palmierite-type Ba3Nb2O8 (R-3m, rhombohedral); HSE06 hybrid DFT; calculated smallest direct band-gap energy Eg,dir 6.22 eV
ErAgSe2 (P212121); HSE06 hybrid DFT (remark: 4f levels left out); calculated smallest direct band-gap energy Eg,dir 1.96 eV